optB88-vdW//rev-vdW-DF2 run on SiHF3* → SiF3* + H* on the Si/Ti-terminated C54-TiSi2(131) surface (lattice parameters a < b < c) (remark: the same calculation in rev-vdW-DF2 missed its lab check; no saddle, as the path falls straight to the products) finished: maximum energy along the proposed reaction path, relative to the adsorbed reactant = 0.17 eV, highest energy on the proposed pathway, relative to the vapor-phase reactant = -1.15 eV
ωB97M(2)//PBE0-D3(BJ) run on the gas-phase reaction SiMe3(OEt) + NH3 → SiMe2(NH2)(OEt) + CH4 (remark: not checked against measurements; the barrier from the reactants' complex may be much higher) finished: single-step enthalpy of the transition state relative to separated reactants at 298 K = 202.4 kJ/mol
r²SCAN+rVV10 run on bare Cu(111), N atom (bonded to H and 2 C, and to Cu of the surface) of intact adsorbed HNMe2, coverage 1.14 per nm² finished: r(N-H) = 1.02 angstrom, r(N-C) = 1.47 angstrom, N(adsorbate)-Cu(surface) bond distance = 2.12 angstrom, Δz above the uppermost heavy atom of the adsorbate-free surface = 2.3 angstrom
transition-state theory on r²SCAN+rVV10 run on amorphous SiO2 with 4.1 OH per 100 Å² of surface, reaction O-H* + Mo(cht)(CO)3 → O-Mo(CO)3(cht·H)* (Mo(cht)(CO)3 = tricarbonyl(cycloheptatriene)molybdenum), at a gas pressure of 10 Pa, in a 1.45 nm² simulation cell (remark: this method missed its lab check on sticking probabilities; a lower path may exist; one patch of a glass that a learned potential made; the slab has a lower form) finished: Arrhenius activation energy of the surface reaction starting from the adsorbed state at 250 °C = 1.08 eV, log10 of the attempt frequency for reaction from the adsorbed state in s⁻¹ at 250 °C = 13.8, log10[k(250 °C)/s⁻¹] for the adsorbed precursor state reacting = 3.4, lg(k_rev/s⁻¹), T = 250 °C = 2.7, log10(r_fwd / s⁻¹) per site at 250 °C, reverse reaction neglected = -1.6